Simulation summary

crystal	space group	case	theory	remark	result	expt.
YCI	-	V_C^× center in a sheet, 24-atom cell	DFT-PBEsol	-	thickness d from the bottommost to the topmost atom 6.989 Å; average outward displacement of the defect's nearest neighbors -0.635 Å; maximum host-atom displacement 0.635 Å	-
MnFeTe2 (11-20) surface	P-3m1, #164	4.1 Å film	DFT-PBE	-	largest single-site spin moment (m_max) 4.081 μB	-
Hf2Ta3	C2/m, #12	-	DFT-PBEsol	doubtful: it includes the strain energy of another functional's geometry	E_form 0.11 eV per atom	-
HfPbSi4N8	P1, #1	-	DFT-PBEsol	doubtful: it includes the strain energy of another functional's geometry	E_form -0.74 eV per atom	-
C54 TiGe2 (100) surface	Fddd, #70	3.7 Å film	DFT-PBEsol	-	average distance from each atom to its closest neighbor 2.519 Å; separation of the film's two opposite outermost atomic planes 2.389 Å; min. internuclear distance 2.446 Å	-
galena (PbS)	Fm-3m, #225	(001)-oriented surface, 5.9 Å film	revPBE	-	electron affinity 2.59 eV	PbS (Fm-3m): electron affinity = 4.6 eV (300 K)
LaCu2Si2 (100) surface	I4/mmm, #139	6.2 Å film	DFT-PBE	-	electron work function 3.90 eV	-
Cd3Be3S5Se	P3m1, #156	V_S^× center (site 3 of 5), 36-atom cell	DFT (r2SCAN)	-	average outward displacement of the defect's nearest neighbors 0.289 Å; maximum host-atom displacement 1.667 Å	-
RuTe2	-	thin film exposing the (010) face, about 13 Å thick, with Se for the outermost Te	rev-vdW-DF2	-	calculated bandgap 0.22 eV	-
In3Al3P2Sb4	P3m1, #156	V_P^× center (next to 4 Al), 36-atom cell, from the pure elements	DFT-PBE	doubtful	E_f 2.77 eV	-
Ta2O5 (100) surface	Cmmm, #65	9.7 Å film	PW91	-	ionization potential (IP) 6.22 eV	-
TiZnTe4	P2/m	-	DFT-PBE	-	DOS within ~0.4 eV of EF 0.481 states/eV per atom	-
In2AlGaS6	R3, #146	-	PET-MAD-S 1.6+D3(BJ) (machine-learned potential)	-	cell volume per atom 19.7 A^3/atom	-
Ga4AlPAs4	Imm2	-	r2SCAN+D4	doubtful: it includes the strain energy of another functional's geometry	E_form -0.49 eV per atom	-
B4PN3	P-43m, #215	V_P^× center, 64-atom cell	DFT-PBE	-	average outward displacement of the defect's nearest neighbors -0.064 Å; maximum host-atom displacement 0.072 Å	-
Mn2P2As3BrCl2	Cm, #8	-	rev-vdW-DF2	-	calculated bandgap 0.00 eV	-